DFT results

According to HSE06 on r²SCAN geometries, an O atom (bonded to 1 In, 1 Ga and 1 Zn; 3.20 Å from the defect) at an O vacancy holding two H (charge +2; as one H on metal and a hydroxyl; the missing O was bonded to 1 In, 1 Ga and 1 Zn; nearest metals Zn at 1.9 Å, In at 2.1 Å, Ga at 2.7 Å, Zn at 3.4 Å and Zn at 3.4 Å) in a-InGaZnO$_{4}$ (low density, 5.53 g/cc) (remark: such values missed their lab check; a learned potential made the glass) has a quadrupole coupling C_Q of ¹⁷O of 5.90 MHz.